First-principles data

Formula	Symmetry	Theory	In–S nearest-neighbor distance [Å]	Y–S nearest-neighbor distance [Å]	K–S nearest-neighbor distance [Å]
InY2K3S6	C2/m, No. 12	r2SCAN+rVV10	2.69	2.75	3.14